First-principles data

compound, space group, system, theory, remark, mean electron effective mass [electron masses]
C5RuSe5, #15, at 2 GPa, rVV10, -, 3.89
C28H32CdO9, #5, -, HSE06+D3(BJ), -, 3.03
calcium bismuth oxide CaBi2O6, #162, -, DFT-HSE06, -, 0.37
cesium niobium sulfide Cs3Nb2S11, #15, -, DFT-PBEsol, doubtful: the differences between the cells may be largely numerical noise or rounding, 4.15
Ga7N2P2As3, #8, -, r²SCAN+rVV10, -, 0.09
HfP2O6F2, #164, -, rev-vdW-DF2, -, 0.91
indium sulfide In2S3, #9, -3% uniaxial deformation along [010], PBEsol+D3, -, 0.23
C2H8IN, #12, -, HSE06+D3, -, 0.77
V2O5, Pbam, -, DFT-PBEsol, doubtful: it relaxed to a cell whose proportions differ from the given one's by over 8%, 0.88
Ga6AlN2P5, #8, -, DFT-r2SCAN, -, 0.32
tin magnesium oxide Sn2MgO3, #31, -, BLYP, -, 0.53
PbAg2C2O6, #147, -, SCAN, -, 1.28
C2I4O2Pt2, #15, -, r²SCAN+D3(BJ), doubtful, 2.34
Ga3Se2S, #156, ε_biax = +0.75% in the (0001) plane, r²SCAN+D3(BJ), -, 0.20
rubidium cobalt hydride Rb3CoH6, #225, ε_biax = -1.2% in the (111) plane, MS2, -, 0.79
strontium lead telluride SrPb2Te3, #164, -, DFT-PBEsol, -, 0.16
tantalum iridium phosphide Ta4Ir5P5, #82, -, DFT-r2SCAN, -, 0.37
lanthanum aluminum titanium oxide LaAlTiO5, #15, at the lattice parameters of LaAlSiO5, DFT-PBEsol, doubtful, 3.49
thallium zinc iodide TlZn2I5, #5, at the lattice parameters of CsZn2I5, SCAN, -, 0.95
Ca5MgTe5S, #8, -, r²SCAN+rVV10, doubtful, 0.38
Ba3ZnP2O, #123, at 4.5 GPa, DFT-HSE06, -, 0.41
C2H4O2SSe, #7, at 1.5 GPa, DFT (LDA), -, 0.90
barium magnesium fluoride Ba2MgF6, #139, -, DFT-r2SCAN, -, 0.66
radium tin chloride RaSnCl6, #148, -, DFT-r2SCAN, -, 0.70